First-principles data

Calculations on Cu3Al2(001) surface (space group C2/m, no. 12) (8.6 Å film) with DFT-PBEsol yield a work function of 4.13 eV.

Calculations on Pb replacing Ge (Pb(Ge)) (site 2 of 7) in ordered Si0.5Ge0.5 (space group Cm, no. 8) (1 in 21) with PW91 (remark: doubtful: it includes the strain energy of another functional's geometry) yield a ΔE_sub of 1.26 eV.

With DFT-PBE, we obtain for Hf2CN (space group P4/mmm, no. 123) a density of states within about 0.4 eV of the Fermi energy of 0.212 states/eV per atom.

With PW91, we obtain for an atomically thin sheet of MoSSe (remark: doubtful) an electron affinity of 3.78 eV.

Calculations on a neutral missing Cl atom (v(Cl)) (site 1 of 2) in ordered NaCl0.8Br0.2 (space group R-3m, no. 166) (30-atom cell, from the pure elements) with PET-OMat-S (machine-learned potential) yield an E_form of 4.41 eV.

Calculations on Sb replacing As (Sb(As)) (3-fold site) in RbLaAl2As2 (space group Pm, no. 6) (1 in 8) with DFT-PBE yield a unit-cell edge length a of 5.676 Å, a lattice constant b of 4.129 Å, a c-axis lattice parameter of 8.881 Å, a ⟨d_NN⟩ (dopant site, 3-fold coordination) of 2.851 Å and a relative change in volume per atom of 1.230 %.

Calculations on orthorhombic perovskite LaScO3(001) surface (8.5 Å film) with DFT-PBEsol yield an electron affinity of 2.15 eV.

Calculations on LaIrNiAs2(100) surface (space group P4/nmm, no. 129) (8.7 Å film) with DFT-PBE yield a density of states within about 0.2 eV of the Fermi energy of 0.650 states/eV per atom.

Calculations on YAlSc4N6 (space group Cm, no. 8) with DFT-PBEsol (remark: doubtful: it includes the strain energy of another functional's geometry) yield a heat of formation of -1.84 eV atom⁻¹.

Calculations on a neutral Ni-on-P antisite (site 1 of 2) in SrZrNi4P4 (space group C2/m) (30-atom cell) with DFT-PBEsol yield an average displacement of first-nearest-neighbor atoms away from the defect site of 0.072 Å and a largest displacement magnitude among host-lattice atoms of 0.132 Å.

With DFT-PBE, we obtain for a neutral missing Mg atom (v(Mg)) (next to 3 Ge and 9 Mg) in Mg5Ge (space group R32, no. 155) (24-atom cell, Mg-rich) (remark: doubtful) an E_form of 0.32 eV.

Calculations on the (11-20) surface of BaPbH6 (space group R-3m) (3.6 Å film) with DFT-PBEsol yield a surface energy of 0.30 J/m2.

With DFT-PBEsol, we obtain for a neutral Co vacancy in HfCoNiSi2 (space group I-4m2) (25-atom cell) a density of states within about 0.4 eV of the Fermi energy of 0.585 states/eV per atom, a net spin magnetisation per cell of 0.006 μB and a maximum local spin moment of 0.001 μB.

Calculations on a (110)-oriented slab of TaTiRu2 (about 9 Å thick, with Ni for the outermost Ru) with DFT-PBE yield a work function of 4.04 eV.

Calculations on a (110)-oriented slab of Ra (about 11 Å thick, with Hf for the outermost Ra) with rev-vdW-DF2 yield a work function of 3.69 eV.

Calculations on an atomically thin sheet of BiSbTe3 (space group C2/m, no. 12) (2 layers) with PBE+D3(BJ) yield an average distance from each atom to its closest neighbor of 3.028 Å, a height difference Δz between the highest and lowest atoms of 17.56 Å and an average spacing between neighboring layers of 10.10 Å.